Calculated properties

* monoclinic HfO2, O vacancy complexed with F on the O site (VO–FO), in its lowest form at each charge: r2SCAN (remark: its two charges lie on unlike sites or axes; not checked against measurements) (0/+) level relative to the valence band maximum 4.16 eV, pressure coefficient of ε(+1/0) − EV 8 meV/GPa, ∂(E_CBM − ε(+1/0))/∂P -3 meV/GPa
* GeAsSe in Pnna, interstitial C: G0W0 from r2SCAN + r2SCAN+rVV10 relaxation energies (remark: a lower state may be missing; not converged with the cell's size; not checked against measurements) (0/+) level relative to the valence band maximum 0.98 eV
* freestanding monolayer 2H-MoSe2 with CO at the Se site: HSE06 (remark: the defect holds the carrier little better than the perfect sheet does; such values missed their lab check) (2-/-) level relative to the valence band maximum 2.33 eV, (2-/-) level's depth below the conduction band minimum -0.35 eV, absolute (-1/-2) transition level (vacuum level = 0) -3.39 eV
* ZnO, Sb on the Zn site (SbZn): DD-RSH-CAM + a hydrogenic model with r2SCAN's band mass (remark: the host's gap may be too wide) (0/+) level relative to the valence band maximum 3.91 eV, (0/+) level's depth below the conduction band minimum 0.03 eV
* rhombohedral AlF3, Ta on the Al site (TaAl): HSE06 (remark: spin-orbit coupling matters here, and is left out; less sure for a partly filled d or f shell; the host's gap may be too narrow) (+/2+) level relative to the valence band maximum 4.74 eV, (+/2+) level's depth below the conduction band minimum 5.79 eV, (0/+) level relative to the valence band maximum 6.99 eV, (0/+) level's depth below the conduction band minimum 3.54 eV, (-/0) level relative to the valence band maximum 9.31 eV, (-/0) level's depth below the conduction band minimum 1.23 eV
* an extra Rh atom in hydrogenated amorphous silicon carbide (SiC:H) with 42% H, mean over cells' lowest sites: HSE06 on r2SCAN geometries (remark: not checked against measurements; the glass is a bond-switching model; charge or spin leaves the guest in some cells) (0/+) level relative to the valence band maximum 1.37 eV, (-/0) level relative to the valence band maximum 1.69 eV
* 4H-SiC, H at an interstitial site complexed with the C vacancy (H_i–V_C), in its lowest form at each charge: HSE06 (remark: not checked against measurements) (0/+) level relative to the valence band maximum 2.03 eV, pressure coefficient of ε(+1/0) − EV 1 meV/GPa, ∂(E_CBM − ε(+1/0))/∂P 1 meV/GPa
* Nb_W with an adjacent Se vacancy in freestanding single-layer 2H-WSe2: r2SCAN+rVV10 (remark: such values missed their lab check) (-/0) level relative to the valence band maximum 0.46 eV, (-/0) level's depth below the conduction band minimum 1.25 eV, absolute (0/-1) transition level (vacuum level = 0) -4.89 eV